{"compound": "Bi2ZnF8", "space_group": "C2/m", "method": "a photodiode's simulation (drift-diffusion, with HSE06's gap and AMSET on r²SCAN's bands)", "QE (λ = 193 nm) [%]": 100}
{"compound": "Sr2MgUO6", "space_group": "P21/c", "method": "a photodiode's simulation (drift-diffusion, with HSE06's gap and AMSET on r²SCAN's bands)", "QE (λ = 193 nm) [%]": 100}
{"compound": "ordered Ge0.5Si0.5O2", "space_group": "P3_121", "system": "wavelength: 193, thickness: 2000, diameter: 80, bias: 5, gap: HSE06, bands: semilocal", "method": "a photodiode's simulation (drift-diffusion, with HSE06's gap and AMSET on r²SCAN's bands)", "QE (λ = 193 nm) [%]": 0.00, "bandwidth-efficiency product [GHz]": 0.00}